Task: estimate the r2SCAN+rVV10 result for RbCmSiS4 in Pnma.
Answer: net moment 0.00 μB per formula unit

Q: What does r2SCAN+U give for rhombohedral Fe$_{3}$Cm(BO$_{3}$)$_{4}$ in R32, No. 155?
A: The net moment is 0.00 μB per formula unit.

Task: estimate the r2SCAN+U result for tetragonal BaMn$_{2}$CmO$_{5}$ in P4/mmm, No. 123.
Answer: net moment 6.96 μB per formula unit, magnetisation 0.67 T and spin polarisation at Fermi level 6 %

Task: estimate the r2SCAN+rVV10 result for CmBr2 in P63/mmc.
Answer: net moment 0.00 μB per formula unit

Q: What does DFT (r2SCAN) give for orthorhombic SrCuCmS$_{3}$ in Cmcm, No. 63?
A: The net moment is 0.00 μB per formula unit.

Q: What does DFT (r2SCAN) give for orthorhombic CmSeCl in Pnma, No. 62?
A: The net moment is 0.00 μB per formula unit.

Q: What does r2SCAN+rVV10 give for cubic Rb$_{2}$LiCmI$_{6}$ in Fm$\bar{3}$m, No. 225?
A: The net moment is 0.00 μB per formula unit.

Task: estimate the DFT (r2SCAN) result for tetragonal Cm$_{2}$ReO$_{5}$ in I4/m, No. 87.
Answer: net moment 0.00 μB per formula unit